DFT results

compound  case  theory  remark  apparent activation energy relative to the gas-phase reactant [eV]
the reaction N2H4* → NH2NH* + H* on Ru(0001) precovered with 1.3 hfac per nm²  1.59 nm² cell, hfac: hexafluoroacetylacetonate  rev-vdW-DF2  this method missed its lab check on clean surfaces' barriers; any barrier to entering the layer is left out  -1.29